DFT results

With MS0, we obtain for Zr2Nb2Fe4AsP3 (space group Pm) (remark: doubtful: it includes the strain energy of another functional's geometry) an energy relative to the composition-weighted average of ZrNbFe2P2 and ZrNbFe2As2 in their Pmn21 forms of 5.501 meV per atom.